{"formula": "Ta3FeCo7Sn", "sg": "R3m", "case": "at 12 GPa", "xc": "r2SCAN", "net magnetic moment [μB per atom]": 0.54}
{"formula": "ScB2N3", "sg": "P63/m", "xc": "r²SCAN+rVV10", "mean electron effective mass [electron masses]": 0.44}
{"formula": "Cs4CdAs2", "sg": "R-3m", "xc": "LDA", "mean electron effective mass [electron masses]": 0.26}
{"formula": "SrCu2SiSe4", "sg": "I222", "xc": "LDA", "formation energy [eV per atom]": -0.70}
{"formula": "Sn2Ge2C3", "sg": "R3m", "xc": "WC", "remark": "doubtful: it includes the strain energy of another functional's geometry", "formation energy [eV per atom]": 0.83}
{"formula": "AgCu", "sg": "R-3m", "case": "uniaxial ε_[0001] = +1.5%, ε⊥ = 0", "xc": "vdW-DF-cx", "theoretical band gap [eV]": 0.00}
{"formula": "LiAgAlInS4", "sg": "I-4", "case": "[001]–[100] shear strain: +1.5%", "xc": "PBEsol", "remark": "doubtful", "hole mass (harmonic mean over directions) [m_e]": 0.799}
{"formula": "In2AlPAs2", "sg": "P3m1", "xc": "SCAN", "mean electron effective mass [electron masses]": 0.06}
{"formula": "Ag4HF3", "sg": "Pm-3m", "xc": "PBEsol", "lowest optical phonon at the zone centre (negative if imaginary) [cm⁻¹]": -259.2, "birefringence (extraordinary less ordinary index)": 0.000}
{"formula": "RbPrSe2", "sg": "R-3m", "xc": "LDA (VWN)", "net magnetic moment [μB per atom]": 0.50}
{"formula": "Ni3InSnS2", "sg": "R-3m", "case": "+1.5% biaxial (0001) strain at constant perpendicular cell length", "xc": "HSE06", "theoretical band gap [eV]": 0.00}
{"formula": "MgLuAg2", "sg": "P4/mmm", "xc": "PBEsol", "elastic Debye temperature [K]": 229.0}
{"formula": "copper aluminium disulphide (CuAlS2)", "sg": "Cm", "xc": "CHGNet 0.3.0+D3(BJ) (machine-learned potential)", "energy relative to the I-42d order [meV/atom]": 46.66}
{"formula": "TaNbAs2", "sg": "Imm2", "case": "-1.2% (001) biaxial strain", "xc": "PBEsol", "remark": "without LO-TO splitting", "highest zone-center phonon frequency [cm⁻¹]": 283}
{"formula": "C28H14Cl2N4", "sg": "P-1", "xc": "GLLB-SC", "theoretical smallest direct gap [eV]": 0.208}
{"formula": "tellurium disulfide (TeS2)", "sg": "P63/mmc", "xc": "LDA", "remark": "doubtful: it includes the strain energy of another functional's geometry", "energy relative to the P212121 structure [meV/atom]": 90.60}